Calculated properties

TiNbS4 (Cmmm, No. 65) / MACE-MPA-0 (machine-learned potential) / energy of formation: -1.03 eV/atom
ZrFeH2 (Cmmm, No. 65) / DFT-PBEsol / energy of formation: -0.33 eV/atom